Calculated properties

Within PBE, Fe2Co3Ni3 in Pmmm (+4.5% biaxial strain in the (001) plane) is found to have a magnetic moment of 1.5 μ_B/atom.